Calculated properties

| Compound | Space group | System | Functional | Remark | Result |
|---|---|---|---|---|---|
| Rb$_{2}$MgHF$_{3}$ | - | (100) slab, approximately 10 Å in thickness, {100}-oriented in the parent tetragonal frame, cesium in place of the outermost rubidium | WC | - | E$_{vac}$ − E$_{VBM}$ 4.00 eV |
| Pd2Cu13 | P-1 | Ag substituting for Pd, 1 in 4 | SevenNet-l3i5 (machine-learned potential) | - | ΔE$_{sub}$ 0.70 eV |
| K$_{2}$TeBr$_{4}$I$_{2}$ | C2/m | neutral I-on-Te antisite (ITe), vs. pure elements, 36 atoms/cell | HSE06 | doubtful: it includes the strain energy of another functional's geometry | defect formation energy 2.76 eV |
| PbMn$_{2}$O$_{6}$ | P$\bar{3}$1m | (11$\bar{2}$0) slab, t$_{film}$ = 9.8 Å | HSE06 | not the ground state | WF 7.03 eV |